[r²SCAN+rVV10] polar orthorhombic (Pca21) Hf0.5Zr0.5O2 with Ge on 6.25% of the cation sites, (001) film at -3% biaxial strain, one quasi-random Hf15Zr15Ge2O64 cell: effective coordination number of Ge = 4.8, mean bond length of Ge = 1.856 Å, effective coordination number of Hf = 6.8, mean bond length of Hf = 2.108 Å, effective coordination number of Zr = 6.7, mean bond length of Zr = 2.122 Å